Ba1 Cu1 Ga1 Pd1 (space group R3m, rhombohedral)
functional: PET-MAD-S 1.6 (machine-learned potential)
elastic tensor component C44: 11.44 GPa
Poisson's ratio (Hill): 0.347
longitudinal sound velocity vl (polycrystalline): 3.461 km s⁻¹
aggregate shear-wave velocity VS: 1.674 km s⁻¹
elastic Debye temperature θD: 196.2 K

Hf1 Mo1 Ta1 W1 (space group F-43m, cubic)
functional: r2SCAN
elastic tensor component C44: 58.24 GPa
Poisson's ratio (Hill): 0.367
longitudinal sound velocity vl (polycrystalline): 4.395 km s⁻¹
aggregate shear-wave velocity VS: 2.017 km s⁻¹
elastic Debye temperature θD: 261.1 K

Al1 Au2 (space group Fm-3m, cubic)
functional: PBEsol
elastic tensor component C44: 23.30 GPa
Poisson's ratio (Hill): 0.433
longitudinal sound velocity vl (polycrystalline): 3.370 km s⁻¹
aggregate shear-wave velocity VS: 1.160 km s⁻¹
elastic Debye temperature θD: 149.7 K

Ta2NbSi2 (space group P4/mbm)
functional: PET-OMAD-S (machine-learned potential)
elastic tensor component C44: 120.3 GPa
Poisson's ratio (Hill): 0.264
longitudinal sound velocity vl (polycrystalline): 5.546 km s⁻¹
aggregate shear-wave velocity VS: 3.140 km s⁻¹
elastic Debye temperature θD: 416.9 K

K1 Li1 Mg1 Te2 (space group I-4m2, tetragonal)
functional: PET-MAD-S 1.6+D3(BJ) (machine-learned potential)
elastic tensor component C44: 3.95 GPa
Poisson's ratio (Hill): 0.306

Cl6 Hg1 K2 Pb1 (space group R3, rhombohedral)
functional: PET-MAD-S 1.6 (machine-learned potential)
elastic tensor component C44: 7.17 GPa
Poisson's ratio (Hill): 0.385
longitudinal sound velocity vl (polycrystalline): 3.079 km s⁻¹
aggregate shear-wave velocity VS: 1.330 km s⁻¹
elastic Debye temperature θD: 142.6 K

C1 Hf1 Mo1 N1 (space group P-6, hexagonal)
functional: MACE-MPA-0 (machine-learned potential)
elastic tensor component C44: 66.44 GPa
Poisson's ratio (Hill): 0.372
longitudinal sound velocity vl (polycrystalline): 5.241 km s⁻¹
aggregate shear-wave velocity VS: 2.366 km s⁻¹
elastic Debye temperature θD: 348.3 K

TiFeNiSi2 (space group I-4m2)
functional: MACE-MPA-0 (machine-learned potential)
elastic tensor component C44: 90.27 GPa
Poisson's ratio (Hill): 0.306
longitudinal sound velocity vl (polycrystalline): 7.211 km s⁻¹
aggregate shear-wave velocity VS: 3.813 km s⁻¹
elastic Debye temperature θD: 537.3 K